DFT results

| Formula | Symmetry | System | Method | Result |
|---|---|---|---|---|
| L10 PtPd | P4/mmm | - | PBE+SOC | theoretical band gap 0.00 eV |
| corundum-type Ti2O3 | - | biaxially strained by +2% in the (0001) plane | DFT-PBEsol | strain normal to the (0001) plane -2.086 % |
| tetragonal Cr1 N2 Ti1 | P4/mmm | - | SevenNet-l3i5 (machine-learned potential) | bulk modulus 218 GPa |
| orthorhombic Hf1 Ni1 Si2 | Pmm2 | - | SCAN | theoretical band gap 0.00 eV |